Simulation summary

formula; system; theory; remark; core-level Pt 4f7/2 binding energy (from the Fermi level, calibrated to one measured line) [eV]; core-level Pt 4f7/2 binding-energy shift (relative to the substrate's own line) [eV]
Pt(111)-(2×2)-O (θ = 1/4, fcc sites); "surface Pt atom (bonded to O and 9 Pt, and to C of the adsorbate; 0.9 Å below the adsorbate-free surface's top heavy atom) beside the adsorbed product of the step Ru(dmbd)(CO)3 → C9H9O3Ru* + H* (Ru(dmbd)(CO)3 dissociates at a C-H bond of one of the diene's methyls; dmbd = 2,3-dimethylbutadiene), surface concentration Γ = 0.94 nm⁻²"; PBEsol ΔSCF on r2SCAN+rVV10 geometries; "its lab check passed, but had no case like this; the program warned about the relaxation's electronic state; the product may have lower forms"; 71.73; 0.67